DFT results

formula  symmetry  functional  energy of formation [eV per atom]
Rb2CaTa2O7  I4/mmm  r2SCAN  -2.94
monoclinic C₇H₆N₂S₂  P2₁/c  r2SCAN+rVV10  0.04
triclinic Bi₄MgP₈O₂₈  P1  r2SCAN  -2.08
rhombohedral Ru₄Ba₇O₁₅Cl₂  R3̄m  r2SCAN  -2.28
cubic Ru₄Cu₃O₁₂  Im3̄  r2SCAN+U  -1.09
monoclinic Ag₆MgY₂  C2/m  r2SCAN  -0.20
monoclinic TlYC₂O₆  C2/c  r2SCAN  -2.09
tetragonal InCu₃Ba₂Ge₄  P4̄m2  r2SCAN  -0.35
orthorhombic Ag₂SbSiTe₄  Fmm2  r2SCAN+rVV10  0.03
krautite MnHAsO₄·H₂O  -  r2SCAN+U+rVV10  -1.45
monoclinic CuAgRbF₆  C2  r2SCAN  -1.88
orthorhombic ZnAgLi₂F₈  Cmmm  r2SCAN  -2.10
tetragonal RhSc₂  I4/mcm  r2SCAN  -0.71
La2MnPt6B  R-3m  r2SCAN  -0.92
tetragonal Zr₂Si₂SeS  P4mm  r2SCAN  -1.27
tetragonal Al₄Nb₂Hf  I4/mmm  r2SCAN  -0.41
cubic AlLiCs₂Br₆  Fm3̄m  r2SCAN+rVV10  -1.71
monoclinic Cr₂MnAg₃Se₆  C2/m  r2SCAN  -0.53
trigonal PbInBaH  P3m1  r2SCAN+rVV10  -0.55
orthorhombic Nb₃Ta₃B₄  Amm2  r2SCAN  -0.72
TiPt5As  P4/mmm  r2SCAN  -0.64
NiPtSbO6  P42nm  r2SCAN+U  -1.16
monoclinic SnSrGeO₅  C2/c  r2SCAN  -2.30
monoclinic Cu₂Ca₅  C2/c  r2SCAN  -0.04